Computed values

Formula  Space group  Case  Method  Remark  Result
Cu  Fm-3m  free-standing (100) nanofilm (thickness 1.07 nm), 6 atomic planes, ordered array of 7.8 O adatoms per nm² on the upper surface, at 300 K, current flow in the [001] direction  r²SCAN  not checked against measurements  conductance per unit width in the ballistic limit 11.2 G₀/nm; ballistic conductance per unit cross-sectional area 0.809 ×10¹⁵ S/m²; ballistic G/A as a fraction of the bulk value 0.731; conductivity relative to bulk at the same constant relaxation time 0.604; G_bal/G_bal,clean along the same crystal direction 0.796
Rh  Fm-3m  free-standing (100) nanofilm (thickness 0.76 nm), number of atomic layers: 4, T: 300 K, transport axis: [011]  PBEsol on rescaled r2SCAN geometries  not checked against measurements; functionals differ widely on its moments  conductance per unit width in the ballistic limit 23.8 G₀/nm; ballistic conductance per unit cross-sectional area 2.44 ×10¹⁵ S/m²; ballistic G/A as a fraction of the bulk value 1.05; conductivity relative to bulk at the same constant relaxation time 0.689